{"compound": "clean Si(100)-p(2×2) surface with asymmetric dimers", "system": "surface Si atom (bonded to 3 Si, and to Zr of the adsorbate; 0.2 Å below the adsorbate-free surface's top heavy atom; one of 2 alike) beside intact adsorbed ZrCl4, at a coverage of 0.85/nm²", "method": "r2SCAN+rVV10", "remark": "partly dissociated, with a bond stretched by over 18%; at best metastable, as a reacted form is lower", "shortest Si-Si bond distance [Å]": 2.35, "maximum Si–Si bond length [Å]": 2.43, "interatomic distance of the Si-Zr bond (substrate to adsorbate) [Å]": 2.74}